First-principles data

We ran DFT (r2SCAN) on Hf3Ti2In (space group No. 65) (at p = 3 GPa) and found that its maximum first-shell Ti–neighbour separation r_max is 3.141 angstrom and its volumetric strain is -2.594 %.
We ran DFT (r2SCAN) on C54 TiGe2 (space group Fddd) (-0.5% uniaxial strain along [001]) and found that its maximum first-shell Ti–neighbour separation r_max is 2.918 angstrom and its ⟨ε⊥⟩ is 0.130 %.
When alpha-TiPt (biaxially strained by -1% in the (001) plane) is calculated with DFT (r2SCAN), the maximum first-shell Ti–neighbour separation r_max is 2.984 angstrom and the strain perpendicular to the (001) plane is 0.762 %.
When TiPtSSe3 (space group No. 6) (biaxially strained by +0.75% in the (100) plane) is calculated with r2SCAN+D3(BJ), the maximum first-shell Ti–neighbour separation r_max is 2.674 angstrom and the strain perpendicular to the (100) plane is -0.757 %.
When Ti3MoSi2 (space group No. 42) is calculated with DFT (r2SCAN), the maximum first-shell Ti–neighbour separation r_max is 3.295 angstrom.
We ran DFT (r2SCAN) on HfTi2V6Mn3 (space group No. 71) (biaxially strained by -3.6% in the (001) plane) and found that its maximum first-shell Ti–neighbour separation r_max is 3.089 angstrom and its strain perpendicular to the (001) plane is 3.138 %.
We ran DFT (r2SCAN) on C49 titanium disilicide (space group No. 63) (biaxially strained by +2% in the (100) plane) and found that its maximum first-shell Ti–neighbour separation r_max is 2.821 angstrom and its strain perpendicular to the (100) plane is -1.109 %.
When HfTi2SiO8 (space group No. 35) (at p = 6 GPa) is calculated with hybrid DFT (HSE06), the maximum first-shell Ti–neighbour separation r_max is 2.017 angstrom and the volumetric strain is -2.299 %.
We ran DFT (r2SCAN) on tetragonal barium titanate (biaxially strained by -1.6% in the (110) plane) (remark: doubtful: two programs disagree under PBEsol) and found that its maximum first-shell Ti–neighbour separation r_max is 2.207 angstrom.